Simulation summary

Formula  System  Functional  Ionization potential (IP) [eV]
CuPt-type In0.5Al0.5P  (11-20) face, slab thickness = 4.0 Å  DFT (PBE)  5.7